Calculated properties

α-cristobalite SiO2(101) with 4.9 Si-H per nm², etch step (*O)3SiH + HF(g) + NH3(g) → (*O)3SiF + H2(g) + NH3(g) (HF replacing H, with NH3 as the proton's relay), simulation cell of 1.63 nm² | r2SCAN+rVV10 | r(Si–F) (newly formed bond, product): 1.58 Å
(100) silicon with a 2×1 dimer reconstruction and every dimer atom singly F-terminated, etch step (*Si)2(*SiF)SiF + HF(g) → (*Si)2SiF2 + *SiHF (HF breaking the Si-Si dimer bond; biaxially strained by +2%), simulation cell of 1.23 nm² | r2SCAN+rVV10 | r(Si–F) (newly formed bond, product): 1.59 Å | r(Si–H) (newly formed bond, product): 1.48 Å